Simulation summary

| Crystal | Case | Theory | Remark | O 1s ΔBE due to the defect (initial state, single atom, r = 3.3 Å from the defect centre) [eV] | O 1s ΔBE due to the defect (initial state, single atom, r = 3.5 Å from the defect centre) [eV] | Si 2p ΔBE due to the defect (initial state, single atom, r = 3.6 Å from the defect centre) [eV] | Si 2p ΔBE due to the defect (initial state, single atom, r = 3.7 Å from the defect centre) [eV] | Si 2p ΔBE due to the defect (initial state, single atom, r = 3.9 Å from the defect centre) [eV] | O 1s ΔBE due to the defect (initial state, single atom, r = 3.9 Å from the defect centre) [eV] |
|---|---|---|---|---|---|---|---|---|---|
| SiO₂/Si(001) (model 4) | O dangling bond (backed by one Si) (charge -1; 7.5 Å into the amorphous SiO2 from the interface; nearest its centre are O at 0.0 Å, Si at 1.5 Å and O at 2.7 Å) in a stack | PBEsol on HSE06 geometries | atoms' shifts narrowly missed their lab check; one small model of the interface | -0.88 | -0.56 | -1.05 | -0.80 | -1.03 | -0.86 |